Al2Ge in P4/nmm by the RPA on formation and cohesion (on r2SCAN's orbitals) → RPA-calculated E_form 0.15 eV/atom, E_coh (RPA) 3.28 eV/atom
Al1 B1 N2 in P21 by r²SCAN → calculated density 2.92 g/cm^3, decomposition energy ΔE_d (compound minus competing phases) 57 meV atom⁻¹
Mg2 Mn1 O6 Sn1 in C2/m by r2SCAN+U+rVV10 → E_f -2.33 eV/atom
FeRuSi in Cmcm by r²SCAN → net magnetization 0.96 μ_B/atom